Calculated properties

Task: estimate the HSE06 hybrid DFT result for Cr_i in ZrO2 [Pca2_1] (remark: this charge state isn't settled).
Answer: distance from the Cr atom to its nearest neighbour, O (charge -2) 2.00 Å